When hexagonal Ta2Nb3N5 (P-6m2) (biaxially strained by -2.25% in the (0001) plane) is calculated with DFT-r2SCAN, the lowest zone-center optical phonon frequency (negative if imaginary) is 96.05 cm^-1. When tetragonal Ga2PN (P-4m2) (4 GPa) is calculated with DFT-PBE, the lowest zone-center optical phonon frequency (negative if imaginary) is 125.6 cm^-1. We ran PET-OMat-S+D3(BJ) (machine-learned potential) on rhombohedral MoSTe (R3m) (+2% [1-100] uniaxial strain, lateral dimensions fixed) and found that its lowest zone-center optical phonon frequency (negative if imaginary) is 163.7 cm^-1. We ran SevenNet-0 (machine-learned potential) on tetragonal SnPb4Ge5 (I-4m2) and found that its lowest zone-center optical phonon frequency (negative if imaginary) is 22.82 cm^-1. When SrGdCuO4 (I4mm) is calculated with MACE-MPA-0 (machine-learned potential), the lowest zone-center optical phonon frequency (negative if imaginary) is 30.59 cm^-1. We ran DFT-PBEsol on TaGa (P4/mmm) and found that its lowest zone-center optical phonon frequency (negative if imaginary) is 127.1 cm^-1. We ran PBE+D3(BJ) on trigonal HgMg2SeTe2 (P3m1) (biaxially strained by +2.4% in the (0001) plane, cell otherwise fixed) and found that its lowest zone-center optical phonon frequency (negative if imaginary) is 17.54 cm^-1. We ran PET-MAD-S 1.6 (machine-learned potential) on AgCuHgI4 (P222) and found that its lowest zone-center optical phonon frequency (negative if imaginary) is 23.62 cm^-1.